Calculated properties

MgAl38SiSb40 (P-42m) | r2SCAN+rVV10 | bulk modulus: 56 GPa